{"formula": "pair of neutral H and Ba atoms in vacuum", "case": "lowest electronic state found, classical scattering, repulsive part of the potential, vs. center-of-mass energy", "xc": "scalar-relativistic ωB97M-V", "remark": "not checked against measurements", "elastic momentum-transfer cross section Qm at 100 eV [Å²]": 1.41, "elastic momentum-transfer cross section Qm at 300 eV [Å²]": 0.629, "elastic momentum-transfer cross section Qm at 1000 eV [Å²]": 0.224, "elastic momentum-transfer cross section Qm at 3000 eV [Å²]": 0.0729}
{"formula": "an isolated pair of neutral Ga and Ta atoms", "case": "lowest electronic state found, classical scattering by the repulsive part of the potential, by centre-of-mass energy", "xc": "scalar-relativistic ωB97M-V", "remark": "not checked against measurements", "elastic momentum-transfer cross section Qm at 100 eV [Å²]": 4.50, "elastic momentum-transfer cross section Qm at 300 eV [Å²]": 2.86, "elastic momentum-transfer cross section Qm at 1000 eV [Å²]": 1.63, "elastic momentum-transfer cross section Qm at 3000 eV [Å²]": 0.918}
{"formula": "pair of neutral Xe and Ir atoms in vacuum", "case": "lowest electronic state found, classical scattering, repulsive part of the potential, vs. center-of-mass energy", "xc": "scalar-relativistic MP2", "remark": "not checked against measurements", "elastic momentum-transfer cross section Qm at 100 eV [Å²]": 5.79, "elastic momentum-transfer cross section Qm at 300 eV [Å²]": 3.86, "elastic momentum-transfer cross section Qm at 1000 eV [Å²]": 2.24, "elastic momentum-transfer cross section Qm at 3000 eV [Å²]": 1.26}
{"formula": "pair of neutral K and Lu atoms in vacuum", "case": "lowest electronic state found, classical scattering, repulsive part of the potential, vs. center-of-mass energy", "xc": "scalar-relativistic LDA", "remark": "not checked against measurements", "elastic momentum-transfer cross section Qm at 100 eV [Å²]": 4.25, "elastic momentum-transfer cross section Qm at 300 eV [Å²]": 2.57, "elastic momentum-transfer cross section Qm at 1000 eV [Å²]": 1.38, "elastic momentum-transfer cross section Qm at 3000 eV [Å²]": 0.721}
{"formula": "pair of neutral Zn and Sr atoms in vacuum", "case": "lowest electronic state found, classical scattering, repulsive part of the potential, vs. center-of-mass energy", "xc": "scalar-relativistic PBE0", "remark": "not checked against measurements", "elastic momentum-transfer cross section Qm at 100 eV [Å²]": 4.10, "elastic momentum-transfer cross section Qm at 300 eV [Å²]": 2.49, "elastic momentum-transfer cross section Qm at 1000 eV [Å²]": 1.39, "elastic momentum-transfer cross section Qm at 3000 eV [Å²]": 0.730}
{"formula": "pair of neutral Ca and Mo atoms in vacuum", "case": "lowest electronic state found, classical scattering, repulsive part of the potential, vs. center-of-mass energy", "xc": "scalar-relativistic PBE0", "remark": "not checked against measurements", "elastic momentum-transfer cross section Qm at 100 eV [Å²]": 3.96, "elastic momentum-transfer cross section Qm at 300 eV [Å²]": 2.44, "elastic momentum-transfer cross section Qm at 1000 eV [Å²]": 1.30, "elastic momentum-transfer cross section Qm at 3000 eV [Å²]": 0.637}
{"formula": "pair of neutral Li and Ag atoms in vacuum", "case": "lowest electronic state found, classical scattering, repulsive part of the potential, vs. center-of-mass energy", "xc": "scalar-relativistic CCSD(T)", "remark": "not checked against measurements", "elastic momentum-transfer cross section Qm at 100 eV [Å²]": 2.02, "elastic momentum-transfer cross section Qm at 300 eV [Å²]": 1.05, "elastic momentum-transfer cross section Qm at 1000 eV [Å²]": 0.455, "elastic momentum-transfer cross section Qm at 3000 eV [Å²]": 0.182}
{"formula": "pair of neutral Te and Ta atoms in vacuum", "case": "lowest electronic state found, classical scattering, repulsive part of the potential, vs. center-of-mass energy", "xc": "scalar-relativistic PBE0", "remark": "not checked against measurements", "elastic momentum-transfer cross section Qm at 100 eV [Å²]": 5.74, "elastic momentum-transfer cross section Qm at 300 eV [Å²]": 3.68, "elastic momentum-transfer cross section Qm at 1000 eV [Å²]": 2.09, "elastic momentum-transfer cross section Qm at 3000 eV [Å²]": 1.18}